DFT results

At the PET-OMAD-S (machine-learned potential) level, Sb4C3 in R-3m shows a formation energy of 1.17 eV/atom.

Experimentally, LiNbO3 (hexagonal, R3c) has a formation enthalpy of -1365.2 kJ/mol (298 K). At the DFT-PBE level, ilmenite-type LiNbO3 in R-3 shows a formation energy of -2.57 eV/atom.

At the DFT-r2SCAN level, Ti2HfC3 in No. 139 (remark: doubtful: it includes the strain energy of another functional's geometry) shows a formation energy of -1.02 eV/atom.

According to DFT-PBEsol, Pb2MgS2Se in No. 164 has a formation energy of -0.79 eV/atom.

According to LAK, VWCN in No. 160 has a formation energy of -0.34 eV/atom.

According to DFT (LDA), GaAlSb2 in No. 160 has a formation energy of -0.14 eV/atom.

According to DFT-r2SCAN, LiGaO2 in No. 141 has a formation energy of -2.20 eV/atom.

According to DFT-PBEsol, WSi2C3 in P3m1 has a formation energy of 0.12 eV/atom.